Calculated properties

DFT (r2SCAN) gives C$_{2}$HfNZr$_{2}$ (space group P$\bar{3}$m1, no. 164) a (ρλ)_c of 23.61 10⁻¹⁶ Ω m².

DFT (PBEsol) gives B$_{2}$Co$_{2}$La (space group I4/mmm, no. 139) (under 3 GPa) a (ρλ)_c of 10.26 10⁻¹⁶ Ω m².

DFT (r2SCAN) predicts that As$_{2}$Cu$_{2}$Y (space group P$\bar{3}$m1, no. 164) has a (ρλ)_c of 13.21 10⁻¹⁶ Ω m².

DFT (r2SCAN) gives IrPtTi$_{4}$ (space group P4/mmm, no. 123) a (ρλ)_c of 19.54 10⁻¹⁶ Ω m².

DFT (PBEsol) gives Co$_{2}$GeNiSi (space group P$\bar{6}$m2, no. 187) (under 12 GPa) a (ρλ)_c of 14.96 10⁻¹⁶ Ω m².

DFT (PBEsol) gives Cu$_{2}$Ga$_{2}$Sn (space group P$\bar{3}$m1, no. 164) a (ρλ)_c of 7.419 10⁻¹⁶ Ω m².

DFT (r2SCAN) predicts that IrRu$_{2}$ (space group P6$_{3}$/mmc, no. 194) has a (ρλ)_c of 4.906 10⁻¹⁶ Ω m².

DFT (LDA) predicts that CdAg (space group R-3m) has a (ρλ)_c of 9.322 10⁻¹⁶ Ω m².

DFT (r2SCAN) predicts that Ag$_{2}$MgSrZn$_{2}$ (space group P$\bar{3}$m1, no. 164) has a (ρλ)_c of 24.16 10⁻¹⁶ Ω m².

DFT (r2SCAN) gives BaAu2BP (space group I4mm) a (ρλ)_c of 147.4 10⁻¹⁶ Ω m².

r2SCAN+rVV10 gives RuIrNiAl3 (space group P4mm) a (ρλ)_c of 27.09 10⁻¹⁶ Ω m².

DFT (r2SCAN) gives AuCaSr$_{2}$ (space group P4mm, no. 99) a (ρλ)_c of 21.63 10⁻¹⁶ Ω m².